At the SevenNet-l3i5 (machine-learned potential) level, a K atom occupying a Ce lattice site in CeMnNi₄ (No. 216) (1 out of 4) shows a substitution energy E_sub of 4.3 eV. At the hybrid DFT (HSE06) level, Au4Ag2LiCd2 (Cm) shows a calculated VBM–CBM gap of 0.0 eV. At the DFT (r2SCAN) level, the (100) surface of Au5Ag2Al (Pbam) (8.4 Å film) (remark: doubtful: it includes the strain energy of another functional's geometry) shows a specific surface energy of 1.0 J/m². At the PET-OMat-S (machine-learned potential) level, Mn substituting for Nb in NbRh (P4/mmm) (1 in 16) shows a substitution energy E_sub of 0.3 eV. At the SG4 level, KBiSTe (No. 160) (remark: doubtful) shows a hole eff. mass (directional harmonic avg.) of 0.358 m_0. According to r2SCAN+D3(BJ), an atomically thin sheet of PH₄I (No. 129) (1 ML) has an EA of 1.7 eV. At the HSEsol level, a Bi atom occupying a Mn lattice site in MnSe (No. 129) (1 out of 16) shows a net spin magnetic moment per cell of 4 μB and a largest single-site spin moment (m_max) of 4.332 μB. At the r2SCAN+rVV10 level, a Mo atom occupying a Re lattice site in NiRe₂O₈ (No. 164) (1 out of 6) shows a net spin magnetic moment per cell of 7 μB and a largest single-site spin moment (m_max) of 1.814 μB.